Hf1 Sc2 Ti1 Zr4 [P4/mmm], neutral point defect O_i, 32-atom cell
functional: DFT-PBEsol
electronic density of states near the Fermi level (within about 0.4 eV): 1.327 states/eV per atom

N6 Nb4 Ta1 Zr1 [P3m1], point defect Sb_Nb (site 4 of 4), 1 in 16
functional: hybrid DFT (HSE06)
electronic density of states near the Fermi level (within about 0.4 eV): 0.197 states/eV per atom

Ca3NiMnO6 [R-3c]
functional: hybrid DFT (HSE06)
remark: not the ground state
magnetization M: 0.5 Bohr magnetons per atom

BiRhF6 [R-3]
functional: hybrid DFT (HSE06)
calculated widest gap in the density of states around EF: 3.692 eV
calculated HOMO-LUMO energy gap ΔEHL: 3.692 eV

KScSeTe [R3m], (11-20) surface, 8.2 Å film
functional: DFT (r2SCAN)
γ_surf: 0.4 J m-2

MgTbNi [Cmcm], (001) surface, 7.9 Å film
functional: SevenNet-0 (machine-learned potential)
γ_surf: 0.9 J m-2

Ti2WAl [Fm-3m], (110) surface, 8.9 Å film
functional: DFT (r2SCAN)
γ_surf: 2.3 J m-2

Cd4 Hg1 S3 Se2 [Imm2]
functional: DFT (r2SCAN)
ΔEf: -0.7 eV atom⁻¹

In1 O1 Sr3(11-20) surface [P6_3/mmc], 10.9 Å film
functional: DFT (r2SCAN)
work function φ: 3.1 eV

Li8TeS3 [Pm-3m]
functional: GW (G0W0 from PBE)
calculated electronic band gap: 3.9 eV

F6 Pd1 Zn1(11-20) surface [R-3], 7.5 Å film
functional: WC
ionization potential: 8.4 eV

MoPd3Rh5 [Imm2]
functional: hybrid DFT (HSE06)
remark: doubtful: it includes the strain energy of another functional's geometry
enthalpy of mixing ΔH_mix from the I4/mmm end members MoPd8 and MoRh8: 69.65 meV per atom

Co3 Nb2 Ru1(10-10) surface [P6_3/mmc], 12.4 Å film
functional: DFT (r2SCAN)
magnetization M: 0.8 Bohr magnetons per atom

Mg1 S1 Se2 Zn2 [Cm]
functional: DFT-PBEsol
Hill-averaged shear modulus GH: 23.87 GPa
polycrystalline Young's modulus (Hill): 63.47 GPa
VRH Poisson's ratio: 0.330
longitudinal wave velocity of the polycrystalline aggregate: 4.695 km/s
transverse sound velocity vt of the polycrystalline aggregate: 2.367 km/s
Debye temperature ΘD from the average sound velocity: 280.2 K

F6 In1 Ti1 Tl1(010) surface [Cm], 9.1 Å film
functional: HISS
ionization potential: 7.3 eV

Cd1 Hg1 Mg2 Te6 Zn2 [C2]
functional: DFT-PBEsol
ρ: 5.469 g/cm^3
average distance from each atom to its closest neighbor: 2.719 angstrom
cell parameter a: 6.320 angstrom
b lattice parameter: 19.13 angstrom
lattice parameter c: 6.319 angstrom
angle between the a and c axes of the conventional cell: 90.19 °

Ga2 Ni5 Si1(100) surface [I4/mmm], 9.1 Å film
functional: r2SCAN+rVV10
work function φ: 4.9 eV

Au1 Hf2 Rh2(100) surface [P4/mbm], 11.0 Å film
functional: hybrid DFT (HSE06)
remark: doubtful: it includes the strain energy of another functional's geometry
γ_surf: 1.8 J m-2

Ba1 Ga1 Pd1 Sr1(11-20) surface [R3m], 8.9 Å film
functional: DFT (r2SCAN)
electronic density of states near the Fermi level (within about 0.2 eV): 0.849 states/eV per atom

ZrTiSe3Te [Pm], neutral Se vacancy (site 3 of 6), 24-atom cell, from the pure elements
functional: r2SCAN+D3(BJ)
ΔEf: 3.6 eV

I1 Mo3 Se3 [R-3], neutral point defect Va_Mo, 28-atom cell, from the pure elements
functional: r2SCAN+SOC
remark: doubtful: it includes the strain energy of another functional's geometry
ΔEf: 2.1 eV

In3 Ir1 [P4_2/mnm], point defect Tl_In (2-fold site), 1 in 24
functional: DFT (r2SCAN)
cell parameter a: 7.053 angstrom
lattice parameter c: 7.249 angstrom
mean dopant–neighbour distance over the 2 closest atoms: 2.697 angstrom
relative variation of the volume per atom: 0.307 %

B2 Mn1 O6 Sr1 [R-3], neutral point defect Va_Sr, 40-atom cell
functional: DFT (r2SCAN)
cell spin magnetic moment: 10 μB
largest local spin magnetic moment μ_spin: 2.728 μB

Cr1 Ni5 P1 [P4/mmm]
functional: hybrid DFT (HSE06)
remark: doubtful: the cells may be in different spin or electronic states, so their differences needn't come from the stated change
largest local spin magnetic moment μ_spin: 3.379 μB